Calculated properties

## low-cristobalite SiO2(101) (single-silanol coverage: 4.9 nm⁻²), band of the symmetric C-H stretch of CH2 bonded to two C (2 modes per cell) at the reacting site after the step O-H* + SiMe3(NC4H8) → O-SiMe2(NC4H8)* + CH4, computational cell 1.6 nm² in area
r2SCAN+rVV10 results
remark: the product may have lower forms
average length of the stretching bonds: 1.092 angstrom
bond-parallel Cartesian force constant k_∥ between the two bonded atoms: 30.2 eV/Å²